{"formula": "ClCrO", "case": "nanosheet", "xc": "SevenNet-0 (machine-learned potential)", "mean in-plane stiffness (2D Young's modulus) [N/m]": 87.70}